Within r2SCAN, Y2ScPd9 (P4/mmm) (remark: metallic, and in good metals electrons carry most of the heat) is found to have a bulk over shear modulus of 2.48, a longitudinal sound speed of 4.75 km/s, a transverse sound speed of 2.43 km/s, a mean sound speed of 2.72 km/s, a Debye temperature of 317 K and a minimum lattice thermal conductivity of 0.82 W/(m K).

CaYO2(O2) (Cm) was studied in r2SCAN, where its distance to the next valence band of its spin equals 0.21 eV.

Within HSE06, Y2ZrTe4 (C2/m) is found to have a calculated band gap of 0.00 eV.

Within r2SCAN, S1 Sc4 Se3 (Cmmm, #65) is found to have a reflectance (450 nm) of 9 %, a reflectance (550 nm) of 50 %, a reflectance (633 nm) of 60 % and a reflectance (650 nm) of 61 %.

Within r2SCAN, Au2 Cr1 Fe1 S4 (P-3m1, #164) is found to have a magnetic moment of 0.00 μB/atom.

Within r2SCAN, Hg1 Mg1 S2 (R3m, #160) is found to have a gap slope with pressure of 38.9 meV/GPa, a calculated gap slope with log volume of -2.29 eV, a calculated least direct gap slope with log volume of -2.29 eV and a hydrostatic bulk modulus of 58.8 GPa.

N4 S1 Sr8 (F-43m, #216) was studied in r2SCAN+rVV10, where its mean Bader charge (Sr) equals 1.31 e, its mean Bader charge (N) equals -2.04 e and its mean Bader charge (S) equals -1.61 e.

Ga1 In4 Mg5 (P4/mmm, #123) was studied in r2SCAN, where its width of hyperbolic range equals 0.07 eV and its mean interband ε2 from 800 to 2500 nm equals 19.